| Compound | Functional | Remark | Result |
|---|---|---|---|
| scission of surface-bound Al(CH3)Cl2 into surface-bound AlCl2 and CH3 on Mo(111) | harmonic transition-state theory on RPBE//rev-vdW-DF2 | - | log10(k1/s⁻¹), forward step, T = 200 °C 5.8; log10(k1/s⁻¹), forward step, T = 300 °C 7.0; log10(k1/s⁻¹), forward step, T = 400 °C 7.8; log10(k_rev/s⁻¹) at 300 °C, per site at unit coverages 7.9; log10 of the reaction probability per gas-surface collision at 300 °C 0.0 |
| the reaction CH3NC* → CH2NC* + H* on Ru(0001) | harmonic transition-state theory on optB88-vdW//rev-vdW-DF2 | the same calculation in rev-vdW-DF2 missed its lab check on barriers | log10(k1/s⁻¹), forward step, T = 200 °C 5.1; log10(k1/s⁻¹), forward step, T = 300 °C 6.4; log10(k1/s⁻¹), forward step, T = 400 °C 7.3; log10(k_rev/s⁻¹) at 300 °C, per site at unit coverages 6.4 |
| cyclo[C(O)CCHCHCHCCH2CH2]* → CCHCHCHCCH2CH2CO* on Rh(211) | harmonic transition-state theory on rev-vdW-DF2 | this method missed its lab check on barriers | log10(k1/s⁻¹), forward step, T = 200 °C 3.2; log10(k1/s⁻¹), forward step, T = 300 °C 4.9; log10(k1/s⁻¹), forward step, T = 400 °C 6.1; log10 of the reverse rate constant in s⁻¹ at 300 °C 0.2 |
| scission of surface-bound CCHCO into surface-bound CHC and CO on Ir(111) | harmonic transition-state theory on optB88-vdW//rev-vdW-DF2 | the same calculation in rev-vdW-DF2 missed its lab check on barriers | log10(k1/s⁻¹), forward step, T = 200 °C 7.1; log10(k1/s⁻¹), forward step, T = 300 °C 8.3; log10(k1/s⁻¹), forward step, T = 400 °C 9.1; log10(k_rev/s⁻¹) at 300 °C, per site at unit coverages 3.1 |
| the reaction CH3NCH2* → CH3NCH* + H* on Si-terminated TaSi2(10-12) | harmonic transition-state theory on r2SCAN+rVV10//rev-vdW-DF2 | the same calculation in rev-vdW-DF2 missed its lab check on barriers | log10(k1/s⁻¹), forward step, T = 200 °C 5.1; log10(k1/s⁻¹), forward step, T = 300 °C 6.5; log10(k1/s⁻¹), forward step, T = 400 °C 7.5; log10(k_rev/s⁻¹) at 300 °C, per site at unit coverages 5.4; log10 of the reaction probability per gas-surface collision at 300 °C 0.0 |
| β-Mo2N(001) surface reaction Mo(NH)I2(ad) + H(ad) → Mo(NH)I(ad) + HI(ad) (Mo/N termination) | harmonic transition-state theory on RPBE//rev-vdW-DF2 | the program warned about an electronic state; only an estimate, as no saddle converged | common logarithm of the rate constant of the forward reaction in s⁻¹ per site, at 200 °C and unit coverages -11.3; common logarithm of the rate constant of the forward reaction in s⁻¹ per site, at 300 °C and unit coverages -7.0; common logarithm of the rate constant of the forward reaction in s⁻¹ per site, at 400 °C and unit coverages -4.0; log10(k_rev/s⁻¹) at 300 °C, per site at unit coverages 7.0 |